Sc4In2CN [P-3m1]
functional: r²SCAN
mean imaginary dielectric constant ε₂ due to interband transitions at wavelengths of 800 to 2500 nm: 22

LaScAl6 [P-6m2]
functional: r²SCAN
mean imaginary dielectric constant ε₂ due to interband transitions at wavelengths of 800 to 2500 nm: 39

Zr2Rh2Ag [P4/mbm]
functional: r²SCAN
mean imaginary dielectric constant ε₂ due to interband transitions at wavelengths of 800 to 2500 nm: 40

Cr2MnRu [Pmmm]
functional: r²SCAN
mean imaginary dielectric constant ε₂ due to interband transitions at wavelengths of 800 to 2500 nm: 32

Ca2Bi3 [Immm]
functional: r2SCAN+rVV10
mean imaginary dielectric constant ε₂ due to interband transitions at wavelengths of 800 to 2500 nm: 8.5

Mn2RhPt [I4/mmm]
functional: r²SCAN
mean imaginary dielectric constant ε₂ due to interband transitions at wavelengths of 800 to 2500 nm: 25

V2Ru5As [Pbam]
functional: r²SCAN
mean imaginary dielectric constant ε₂ due to interband transitions at wavelengths of 800 to 2500 nm: 46

Ti3GeC2 [P63/mmc]
functional: r²SCAN
mean imaginary dielectric constant ε₂ due to interband transitions at wavelengths of 800 to 2500 nm: 27

Pt3Cu12Au [P4/mmm]
functional: r²SCAN
mean imaginary dielectric constant ε₂ due to interband transitions at wavelengths of 800 to 2500 nm: 34

Zr5Ge2 [C2/c]
functional: r²SCAN
mean imaginary dielectric constant ε₂ due to interband transitions at wavelengths of 800 to 2500 nm: 40

LiRu2Ga3 [Cmmm]
functional: r²SCAN
mean imaginary dielectric constant ε₂ due to interband transitions at wavelengths of 800 to 2500 nm: 15

Sr2RhPt [Amm2]
functional: r²SCAN
mean imaginary dielectric constant ε₂ due to interband transitions at wavelengths of 800 to 2500 nm: 12